With HSE06 hybrid DFT, we obtain for TiSiC2 (space group P63mc) (P3m1 order with 50% unlike pairs) (remark: doubtful: it includes the strain energy of another functional's geometry) an energy relative to the P3m1 order with 25% unlike pairs of 47.95 meV/atom.